{"formula": "gas-phase reaction MoCl5 + Si(OH)2(OSiH3)2 → Mo(OSi(OH)(OSiH3)2)Cl4 + HCl", "case": "second reactant: a molecular model of a geminal silanol; surface modeled: silica", "xc": "r2SCAN-D4//ωB97X-D3(BJ)", "remark": "not checked against measurements", "activation enthalpy at 298 K (from separated reactants, doublet path) [kJ/mol]": -14.8}
{"formula": "amorphous HfO2 with 6.7 OH/nm²", "case": "reaction O-H* + HfCp(NMe2)3 → O-Hf(C5H5)(NMe2)2* + HNMe2 (HfCp(NMe2)3 = (cyclopentadienyl)tris(dimethylamido)hafnium) at a full inhibitor layer of butanethiol (bound by BuSH + OH* → C4H9S* + H2O; 3.3 per nm²), surface cell area 1.19 nm², p = 10 Pa", "xc": "transition-state theory on optB88-vdW//r2SCAN+rVV10", "remark": "not checked against measurements; one patch of a glass that a learned potential made; with estimated vibrations", "log10 of the rate constant of the reaction from the adsorbed state in s⁻¹ (250 °C)": -2.1}
{"formula": "amorphous SiO2 structure of typical density obtained via bond-switching moves", "case": "one H2O molecule", "xc": "PBE0-D3(BJ) on r2SCAN+rVV10 geometries", "remark": "not checked against measurements; the glass is a bond-switching model; in some cells a lower path may be missing", "barrier to permeation (highest point of the easiest path through the glass, relative to the free gas, median over 5 cells) [eV]": 0.18, "barrier to diffusion (highest point of the easiest path through the glass, relative to the lowest site, median over 5 cells) [eV]": 0.67}
{"formula": "dissociative electron ionization of gaseous Rh(SiH3)(CO) to CO, rearranged Rh(SiH3)⁺ and 2e⁻", "xc": "CCSD(T)//ωB97X-D3(BJ)", "remark": "not checked against measurements; some of this molecule's thresholds have a large triples correction", "thermochemical threshold energy at 0 K [eV]": 9.51}
{"formula": "reaction cyclo[CCCHCHCH]* → CHCHCHCC* on Ni-terminated δ-Ni2Si(100) (axes b < a < c)", "xc": "harmonic transition-state theory on optB88-vdW//rev-vdW-DF2", "remark": "the same calculation in rev-vdW-DF2 missed its lab check on barriers", "log10 of the forward rate constant in s⁻¹ (200 °C)": -0.4, "log10 of the forward rate constant in s⁻¹ (300 °C)": 1.9, "log10 of the forward rate constant in s⁻¹ (400 °C)": 3.6, "log10 of the backward rate constant in s⁻¹ (300 °C)": 8.8}
{"formula": "low-density non-crystalline InGaZnO4 (mass density 5.53 g/cm³)", "case": "O atom (bonded to 1 Ga and 2 Zn; 2.62 Å from the defect) at interstitial H (charge -1; as H on metal; nearest metals Zn at 1.7 Å, Zn at 1.9 Å, Zn at 2.1 Å, Ga at 2.7 Å and Zn at 2.7 Å)", "xc": "LAK on r2SCAN geometries", "remark": "such values missed their lab check; a learned potential made the glass; usually not the lowest form at this charge", "quadrupole coupling C_Q of ¹⁷O [MHz]": 4.70}
{"formula": "a-In–Ga–Zn–O with cation ratio In:Ga:Zn = 4:1:1", "case": "O atom (bonded to 2 In, 1 Ga and 1 Zn; 3.52 Å from the defect) at interstitial H (charge -1; as a hydroxyl; nearest metals In at 2.6 Å, In at 2.6 Å, Zn at 2.7 Å, In at 2.8 Å and In at 2.8 Å)", "xc": "HSE06 on r2SCAN geometries", "remark": "such values missed their lab check; a learned potential made the glass; metals trap two of the electrons, and in HSE06 such forms are almost never as stable as charge +1", "quadrupole coupling C_Q of ¹⁷O [MHz]": 2.49}
{"formula": "the gas-phase reaction ScCl3(NMe3) → ScCl3 + NMe3", "xc": "a collision-limit estimate on r2SCAN-D4//PBE0-D3(BJ)", "remark": "not checked against measurements", "log10 of an upper bound on the high-pressure rate constant in s⁻¹ (200 °C)": -0.4, "log10 of an upper bound on the high-pressure rate constant in s⁻¹ (300 °C)": 2.9, "log10 of an upper bound on the high-pressure rate constant in s⁻¹ (400 °C)": 5.2}
{"formula": "B substituting for Si at the coincidence interface of C54 TiSi2(001) with Ti-terminated TiN(111)", "case": "1.38 nm² per solute atom, 7:19 coincidence of surface unit cells, 4.2° in-plane rotation, strain in TiN of -3.1% and -3.6%, a-axis shortest and c-axis longest", "xc": "RPBE", "remark": "not checked against measurements; an idealized interface, with no sites tried inside the TiN; the host has moments that may be an artifact; the interface was relaxed in a higher electronic state; the solute relaxes over 1 Å off that site", "segregation energy from a substitutional site in bulk TiSi2 (negative if bound) (most stable site) [eV]": -1.05}
{"formula": "clean Ru(0001)", "case": "(1-ethyl-1,4-cyclohexadiene)(ethylbenzene)ruthenium adsorbed on a full inhibitor layer of acetic acid (bound by AcOH → C2H3O2* + ½ H2; 7.6 per nm²), supercell area of 1.57 nm²", "xc": "r2SCAN+rVV10", "remark": "not checked against measurements", "molecular adsorption energy (negative if bound) [eV]": -0.54}
{"formula": "fluorinated α-Al2O3(0001), with 15.3 F per nm²", "case": "ligand transfer F* + AlCl(CH3)2 → CH3* + AlFCl(CH3), which hands CH3 to a top Al atom (originally bonded to 3 O and 3 F), 1.37 nm² cell", "xc": "r2SCAN+rVV10", "zero-point correction to the activation barrier (from the adsorbed state) [eV]": 0.01, "zero-point correction to the transition-state energy (relative to the separated reactants) [eV]": 0.04, "zero-point correction to the adsorption energy before reaction [eV]": 0.03}
{"formula": "wurtzite GaN with Ca on 25% of the cation sites and Zr on 25% of the cation sites", "case": "stress-free, one quasi-random Ga24Ca12Zr12N48 cell, uniform polarization reversal through the layered hexagonal structure", "xc": "DFT-r2SCAN", "remark": "not checked against measurements", "switching barrier [meV per formula unit]": 136.2, "energy of the reversed state relative to the start, with the dopants left in place [meV per formula unit]": -2.5, "spontaneous polarization (half the charge switched along c) [μC/cm²]": 96.5}
{"formula": "amorphous InZnO_x (In/Zn = 5/1)", "case": "12 Zn atoms, pristine structure from quench run 1", "xc": "HSE06 on r2SCAN geometries", "remark": "such values missed their lab check; a learned potential made the glass", "mean size of the quadrupole coupling C_Q of ⁶⁷Zn (over all) [MHz]": 22.0, "mean size of the quadrupole coupling C_Q of ⁶⁷Zn (over the 8 bonded to 4 O) [MHz]": 22.5, "mean size of the quadrupole coupling C_Q of ⁶⁷Zn (over the 4 bonded to 5 O) [MHz]": 21.1}
{"formula": "isolated system of one neutral yttrium atom and one neutral tungsten atom", "case": "lowest electronic state found, unrestricted calculation", "xc": "scalar-relativistic CCSD(T)", "remark": "unlike r2SCAN's", "net number of unpaired spins (1.8 Å apart)": 3}
{"formula": "the aqueous cleavage of the Ge-O bond of Ge(OH)3-OGe(OH)3 (a cluster model of GeO2) by HBr", "case": "3 further explicit waters, etchant at 1 mol/L, its parts already together, associative path", "xc": "LC-ωPBE-D3(BJ)/SMD//B3LYP-D4", "remark": "this method missed its lab check; the change with temperature is unreliable", "log10 of the Eyring rate per bond in s⁻¹ (80 °C, 1 mol/L of preassociated etchant)": 4.7}
{"formula": "additional aluminum atom in the amorphous Ta50C25N25 matrix", "case": "relaxed from the largest voids, site-averaged", "xc": "PBEsol on r2SCAN geometries", "remark": "the same calculation in r2SCAN missed its lab check; a learned potential made the glass; the glass settled further at some sites; single hops understate the barrier to diffusion", "barrier of the easiest single hop [eV]": 1.92, "solution energy at the easiest hop's saddle (against bulk Al) [eV]": 1.85}